formula & space group & functional & 300 K resistivity of 8-nm-wide square nanowires from r2SCAN, corrected for spin-orbit interaction where applicable [μΩ·cm] & Drude relaxation time at room temperature (r2SCAN, with any spin-orbit correction) [fs] & phonon-limited resistivity at 77 K from the Ziman formula (r2SCAN, including any spin-orbit correction) [μΩ·cm] & plasma frequency (r2SCAN, with any SOC correction) [eV] & d ln ρe-ph/dT at room temperature (r2SCAN, SOC-corrected where applicable) [% per K] & resistivity anisotropy ρ_max/ρ_min (r2SCAN, with any spin-orbit correction) \\
\hline
YCaSe₂ & #123 & DFT-r2SCAN & 37.3 & 9.0 & 4.63 & 4.66 & 0.351 & 1.37 \\